According to optB88-vdW//rev-vdW-DF2, MoO2Cl2 adsorbed on Mo(110) precovered with 14.3 Al per nm² (1.12 nm² cell) (remark: the same calculation in rev-vdW-DF2 missed its lab check on clean surfaces; it may split as it lands) has an adsorption energy (negative if bound) of -3.78 eV and a change in adsorption energy from the clean surface (positive if weaker) of 1.16 eV. At the harmonic transition-state theory on rev-vdW-DF2 level, the elementary step *PF → *F + *P on the Co/Si-terminated (110) surface of CoSi2 (remark: this method missed its lab check on barriers) shows a log10 of the forward rate constant in s⁻¹ (200 °C) of 8.7, a log10 of the forward rate constant in s⁻¹ (300 °C) of 9.4, a log10 of the forward rate constant in s⁻¹ (400 °C) of 9.8 and a log10 of the backward rate constant in s⁻¹ (300 °C, per site at unit coverages) of -1.0. According to one-shot HSE06 on r2SCAN+rVV10 orbitals and geometries, a freestanding anatase-phase (I41/amd) TiO2 nanosheet with (101) faces and 6 cation layers (2×1 cell, bare, doped with 1 Y for Ti and 1 interstitial H per 39 Å² cell, dopants in the middle layers) (remark: not checked against measurements; one-shot gaps come out too wide in this compound; the k-mesh can miss a band edge) has an electron affinity (face with the higher vacuum level) of 4.17 eV, an electron affinity (face with the lower vacuum level) of 4.04 eV and a calculated band gap (counting any surface states) of 4.20 eV. At the PBE0-D3(BJ)/SMD//B3LYP-D4 with no outer waters level, the aqueous conversion of [Au(C2H6NO)(H2O)2]²⁺ (square planar, singlet, ligand bound by 1 alcohol O and 1 amine N) to [Au(C2H7NO)(OH)(H2O)]²⁺ (square planar, singlet, ligand bound by 1 alcohol OH and 1 amine N, protonated at coordinated alcohol O) (balanced by liquid water; ligand, in any protonation state: ethanolamine) (remark: not checked against measurements) shows a standard Gibbs energy change at 25 °C of 6.0 kJ/mol. At the ωB97M-V//ωB97X-D3(BJ) level, the gas-phase dissociative ionization e⁻ + BMe3(SMe2) → BMe3 + Me2S⁺ + 2 e⁻ (remark: not checked against measurements) shows a thermochemical threshold energy at 0 K of 8.84 eV. According to r2SCAN with a full core hole, an O atom (neighbours Ga at 1.85 Å (which has 4 O), Zn at 1.89 Å (4 O), In at 2.05 Å (5 O); 3.82 Å from the defect) at an O vacancy (charge +2; the missing O was bonded to 1 In and 2 Ga; nearest metals Ga at 1.7 Å, Ga at 2.1 Å, In at 2.8 Å, Zn at 3.0 Å and Ga at 3.4 Å) in amorphous oxide with a metal composition of In:Ga:Zn = 1:4:1 (1 eV broadening, energy scale calibrated to ZnO's measured peak) (remark: such values missed their lab check; a learned potential made the glass) has an onset of the O K-edge absorption (where the cross-section reaches 0.25 Mb) of 531.65 eV, a centroid of the O K-edge absorption (over 528 to 548 eV) of 538.97 eV, a peak energy of the O K-edge absorption (1st of 5 peaks) of 533.1 eV, a peak energy of the O K-edge absorption (2nd of 5 peaks) of 534.5 eV, a peak energy of the O K-edge absorption (3rd of 5 peaks) of 538.0 eV and a peak energy of the O K-edge absorption (4th of 5 peaks) of 540.4 eV. At the DD-r2SCAN + one-dimensional multiphonon theory with HSE06 coupling level, the In–H complex (In_Zn–H_i) in wurtzite ZnO (net spin 1 μB at charge +1 and 0 μB at charge 0, in a metastable form at charge +1) (remark: one charge is never the lowest (negative U); the pair isn't bound at some charges; other routes probably dominate; depends on where the coupling is taken; such values missed their lab check badly, and real capture can be far faster) shows a direct multiphonon capture cross-section at 300 K (hole capture at charge 0) of 2.3e-19 cm². At the DFT-LDA level, Ge/Sn co-substituted ZrO2 (monoclinic, P21/c) with cation fractions of 3.12% and 3.12%, respectively (stress-free, one quasi-random Zr30GeSnO64 cell) shows a mean static permittivity (at fixed strain) of 19.4, a lowest principal static permittivity (at fixed strain) of 16.0, a middle principal static permittivity (at fixed strain) of 20.0 and a highest principal static permittivity (at fixed strain) of 22.2.